Simulation summary

Rb2PdSSe [Cmc21], (100) slab, 3.7 Å thick film by MS-PBEl -> electron affinity (EA) 1.81 eV
HPbOI [Pnma], (010) slab, 8.3 Å thick film by PBEsol -> electron affinity (EA) 2.48 eV
Na2ThF6 [P-31m], (11-20) slab, 5.6 Å thick film by HSE12+SOC -> electron affinity (EA) 1.20 eV
CeO2, (111)-oriented film, slab thickness of about 9 Å by HISS -> electron affinity (EA) 3.59 eV
CsTiSeS2 [P-1], (100) surface, 5.4 Å film by r2SCAN -> electron affinity (EA) 3.60 eV
TeSO4 [Ima2], (010) slab, 12.3 Å thick film by HSE06 -> electron affinity (EA) 3.81 eV
Ag2Au2AsF [Fdd2], (010) slab, 7.1 Å thick film by SCAN -> electron affinity (EA) 5.33 eV
Zn5Se2Te3 [Imm2], (100) surface, 8.3 Å film by PBEsol -> electron affinity (EA) 3.54 eV
Ca3STe2 [P-3m1], (11-20) slab, 6.4 Å thick film by SCAN+rVV10 -> electron affinity (EA) 2.76 eV
ScGaO3 [C2/c], (001) slab, 5.3 Å thick film by TM -> electron affinity (EA) 3.43 eV
Cu2HfS3 [P21/m], (010) slab, 5.5 Å thick film by HISS -> electron affinity (EA) 4.61 eV
Al3BN2P2 [P3m1], (11-20) slab, 6.6 Å thick film by r2SCAN+D3(BJ)-ATM -> electron affinity (EA) 3.30 eV
Sb4S2SeTe3 [Cm], free-standing 2D crystal, 2-layer stack by rVV10 (remark: doubtful) -> electron affinity (EA) 5.91 eV
Li2H6PtO6 [P-3], free-standing 2D crystal, 1L by r2SCAN+D3(BJ) -> electron affinity (EA) 1.63 eV
FrCuO [Cmcm], (100) slab, 15.2 Å thick film by r2SCAN+D4 -> electron affinity (EA) 1.42 eV
Mg2SeTe [R3m], (11-20) slab, 10.9 Å thick film by LDA -> electron affinity (EA) 3.76 eV